Computed values

one Y adatom on free-standing monolayer h-BN carrying a single Stone-Wales defect, where it lands from above, in a periodic sheet of 72 atoms by r2SCAN+rVV10 (remark: the atom heals the defect) => highest filled level relative to the vacuum (on the atom's side) -3.43 eV, lowest empty level relative to the vacuum (on the atom's side) -2.35 eV
isolated Cs atom on substrate-free 1H-WSe2 single layer with two side-by-side through-thickness Se divacancies, where it lands, in a periodic sheet of 77 atoms by HSE06+rVV10 on r2SCAN+rVV10 geometries => highest filled level relative to the vacuum (on the atom's side) -4.49 eV, lowest empty level relative to the vacuum (on the atom's side) -3.60 eV